DFT results

HfZrGe$_{2}$O$_{8}$ (P$\bar{4}$2m, no. 111) was studied in DFT (r2SCAN), where its ΔH$_{f}$ equals -2.57 eV/atom.

Within rMS-RPBEl, Ca$_{3}$Al$_{2}$P$_{4}$ (calcium aluminum phosphide) (C2/c, no. 15) is found to have a ΔH$_{f}$ of -1.04 eV/atom.